[PBEsol on r2SCAN geometries] GaN (space group P63mc, No. 186), As substituting for Ga at the I2 intrinsic stacking fault on (0001), charge state 0 (remark: not checked against measurements): segregation energy at the site closest to the fault plane (negative = bound) = -0.068 eV
[RPBE on r2SCAN+rVV10 geometries] one Pb atom on free-standing graphene with a 21.8° tilt boundary of pentagons and heptagons (remark: not checked against measurements; assumes that the spin changes freely): penetration barrier through the sheet from the landing site = 9.14 eV
[RPBE//r2SCAN+rVV10] α-cristobalite SiO2(101) terminated by 4.9 non-geminal single silanol groups per nm², reaction O-Hf(NEt2)3* → O-HfH(NEt2)2* + EtN=CHMe (β-hydride elimination; following O-H* + Hf(NEt2)4 → O-Hf(NEt2)3* + HNEt2; the grafted Hf is bonded to one O and one OH of the surface), 1.63 nm² supercell (remark: not checked against measurements; other bonds change too): reaction energy ΔE before by-product desorption, products adsorbed = 1.37 eV
[r2SCAN on r2SCAN+rVV10 geometries] phosphosilicate glass with one P to eight Si (modelled as Si32P4O74), reaction Si-O + HF → Si-F + H-O of one molecule with one Si-O bond, at one 1.61 Å bond picked as typical, with the attacked Si bonded to 4 O, and the leaving O to 2 Si at an angle of 162° to the bond (remark: barely checked against measurements; the glass is a bond-switching model; probably about 0.2 eV too low, to judge by coupled cluster on molecules; a higher saddle may lie on the way): TS energy (relative to the isolated molecule and bare glass) = 1.36 eV, barrier to reaction from the molecule's energetically most favourable state beside the bond = 1.96 eV
[PBEsol] SrCo2Al9 (space group P6/mmm), r2SCAN structure: G/A (ballistic) across (0001) = 0.269 ×10¹⁵ S/m², G/A (ballistic) across (10-10) = 0.192 ×10¹⁵ S/m², G/A (ballistic) across (11-20) = 0.188 ×10¹⁵ S/m², G/A (ballistic) across (10-11) = 0.265 ×10¹⁵ S/m²
[harmonic transition-state theory on optB88-vdW//rev-vdW-DF2] the reaction Ir(C2H5)(CO)3* → Ir(C2H4)(CO)3* + H* on Al/Ir-terminated IrAl(110) (remark: the same calculation in rev-vdW-DF2 missed its lab check on barriers): 200 °C forward rate constant, log10(k/s⁻¹) = 3.3, 300 °C forward rate constant, log10(k/s⁻¹) = 4.9, 400 °C forward rate constant, log10(k/s⁻¹) = 6.0, 300 °C reverse rate constant per site at unit coverages, log10(k/s⁻¹) = 1.9
[r2SCAN with semicore states] amorphous In-Ga-O with In:Ga = 1:1, O atom (bonded to 1 In and 2 Ga at 1.88 to 2.14 Å), defect-free, melt-quenched sample 2 (remark: such values missed their lab check; a learned potential made the glass): C_Q (e²qQ/h) of ¹⁷O = 4.65 MHz
[vdW-DF2] atomic H adsorbed on bare RuO2(110), coverage 0.85 per nm² (remark: the same calculation in r2SCAN+rVV10 missed its lab check): ΔE_ads (negative means binding) = -3.43 eV, adsorption energy per half H2 molecule consumed, free H2 as reference = -0.98 eV
[HSE06 ΔSCF on r2SCAN+rVV10 geometries] hydroxyl-terminated monoclinic ZrO2 (-111) (terminal OH: 2.3 nm⁻², bridging OH: 2.3 nm⁻², H2O: 2.3 nm⁻²), surface Zr atom (bonded to 6 O; 2.1 Å below the surface's top heavy atom; one of 3 alike) (remark: its lab check passed, but had no case like this; its calibration, in a metal, may not carry over; less sure for a transition metal in a compound): EB(Zr 3d5/2) (E_vac = 0, calibrated to one experimental line) = 186.49 eV
[HSE06 on r2SCAN geometries] zinc-blende SiC (3C, F-43m) containing 7.6×10²⁰ As atoms/cm³ in place of 1.56% of the C atoms, neutral dopants in a periodic supercell, undoped r2SCAN lattice parameters, without SOC (remark: not checked against measurements): valence-band shift ΔEv relative to the undoped crystal, aligned at the host cores = 0.029 eV, valence-band-edge spectral weight after doping = 93 %, As character at the top of the valence band = 4.8 %, shift of the conduction band minimum on doping, referenced to the host atomic cores = -0.091 eV, fraction of spectral weight preserved at the conduction band edge = 99 %, arsenic character of the conduction band edge = 1.4 %
[r2SCAN on r2SCAN+rVV10 geometries] wurtzite AlN with a V_Al–O_N pair at the 180° (10-10) domain boundary, zigzag IDB* with a defect of charge -2 per 93 Å² of wall, located at (0.333, 0.667, 0) and (-0.333, 0.333, 0) in non-polar parent coordinates (remark: not checked against measurements; uncorrected for its images' field, which can attract the wall): energy of attraction between the defect and the domain wall (negative if they repel) = 0.620 eV, abs(E_domain 1 − E_domain 2) of the defect = 0.000 eV
[RPBE//r2SCAN+rVV10] F-covered TiN(100) at a coverage of 8.4 F atoms/nm², starting from the clean surface, removal of one surface atom as TiF4(g), 0.71 nm² supercell (remark: not checked against measurements; an upper bound): removal energy at the easiest site found, with any ligands taken from the surface = 1.70 eV
[ωB97M-V//ωB97X-D3(BJ)] unimolecular decomposition of ScI2(g) to ScI(g) and I(g) (remark: not checked against measurements; a ground state's spin is unsure): ΔE_diss(0 K) = 3.66 eV
[PBEsol on rescaled r2SCAN geometries] Cu (space group Fm-3m, No. 225), pair of substitutional silver (replacing copper) and interstitial oxygen atoms, periodic simulation cell of 108 sites (remark: not checked against measurements; only an order of magnitude, with no vibrational entropy): log₁₀ K_pair at 100 °C (dilute-limit equilibrium ratio of pair concentration to the product of isolated-solute concentrations, all per host atom) = 2.5, log₁₀ K_pair at 400 °C (dilute-limit equilibrium ratio of pair concentration to the product of isolated-solute concentrations, all per host atom) = 1.9
[HSE06 on r2SCAN geometries] amorphous 3:1:1 indium-gallium-zinc oxide, O atom (bonded to 2 In and 1 Ga; 3.92 Å from the defect) at interstitial H (charge +1; as a hydroxyl; nearest metals In at 2.6 Å, In at 2.6 Å, In at 3.0 Å, Ga at 3.2 Å and In at 3.8 Å) (remark: such values missed their lab check; a learned potential made the glass): C_Q (e²qQ/h) of ¹⁷O = 4.57 MHz
[LC-ωPBE-D3(BJ)/SMD//B3LYP-D4] wet-etch step in which aqueous F⁻ breaks the Si-N bond of the SiCN cluster model Si(CH3)2(NH2)-NHSiH3, extra explicit waters: 3, etchant: 1 M, mechanism: associative (remark: this method missed its lab check; ωB97M-V's Si-N barriers are far below those from measured etch rates): Δ‡G at 25 °C (greatest increase from the reactants or any preceding local minimum) = 102.1 kJ/mol, base-10 logarithm of the per-bond Eyring rate in s⁻¹ at 25 °C and an etchant concentration of 1 mol L⁻¹ = -5.1